Calculated properties

1. TaPt (space group Pmma): SevenNet-0 (machine-learned potential) (remark: without LO-TO splitting) highest Γ-point phonon frequency 152 cm-1
2. CrMoAs2 (space group Pmc2_1), (110) slab, t_film = 11.6 Å: GGA-PBEsol γ_surf 1.47 J/m2
3. YNbSn (space group P4/nmm), (100) slab, t_film = 10.4 Å: r²SCAN (remark: doubtful) D(E) averaged from about 0.2 eV below to about 0.2 eV above EF 0.741 states/eV per atom
4. BaIrGaO6 (space group P312): mBEEF D(E) averaged from about 0.4 eV below to about 0.4 eV above EF 0.583 states/eV per atom
5. Ti2Rh4Ni2B (space group I4/mmm), Hf(Ti), 1-in-8 replacement: GGA-PBEsol ΔE_sub -0.61 eV
6. Au3SbBi2 (space group Cmcm), (100) slab, t_film = 13.6 Å: AM05 D(E) averaged from about 0.2 eV below to about 0.2 eV above EF 0.417 states/eV per atom
7. VPt4Pd2 (space group C2/m), neutral vanadium-on-palladium antisite defect, 28 atoms/cell: r²SCAN average outward displacement of the defect's nearest neighbors -0.033 Å, largest host-atom relaxation distance 0.155 Å
8. Tl2CrF6 (space group P-3m1), (10-11) slab, t_film = 10.4 Å: PBEsol+DMFT largest lasting magnetic moment of any d shell in the paramagnetic regime 2.872 Bohr magnetons, highest instantaneous on-site magnetic moment of the d electrons 3.011 Bohr magnetons
9. Y2AuCuSi2 (space group P-6m2), neutral Cu vacancy, 24-atom cell: r²SCAN+SOC D(E) averaged from about 0.4 eV below to about 0.4 eV above EF 0.389 states/eV per atom
10. SnPt2S2Se4 (space group P3m1), S(Pt)^{×} (next to 6 Se), 36-atom cell, chemical potentials of the pure elements: rVV10 formation enthalpy 1.82 eV
11. ScNbO4 (space group C2/c), (010) surface, 10.5 Å film: GAM (remark: doubtful: the cells may differ in a second way, such as a distortion that only some of them made, so their differences needn't come from the stated change) electron affinity χ 3.04 eV
12. Ga4TeS3 (space group Cm): PET-OMAD-S+D3(BJ) (machine-learned potential) formation energy -0.57 eV/atom
13. Ti5Al (space group Cmmm): r²SCAN cell volume per atom 16.8 A^3/atom
14. Fe3Pt2Ni (space group C2/m), (100) slab, t_film = 12.8 Å: GGA-PBEsol γ_surf 1.77 J/m2
15. In4AlP3Sb2 (space group Imm2): MACE-MPA-0 (machine-learned potential) isotropic aggregate VS 2.236 km/s, Debye temperature from elastic constants 243.7 K
16. Ba4Ga2O (space group P21/m), Si substituting for Ga (7-fold site), 1 in 8: r²SCAN ΔE_sub -0.01 eV